First-principles data

[r2SCAN] O-deficient site (V_O) with 2 F added, close to the monoclinic HfO2(001)/a-SiO2 interface, 2.5 Å inside the m-HfO2 layer, measured from interface 1 (remark: one site in one model; shallow levels aren't counted): stable charge state (EF at VBM of monoclinic HfO2) = 1 e, charge state of lowest formation energy, Fermi level at the CBM of monoclinic HfO2 = 0.00 e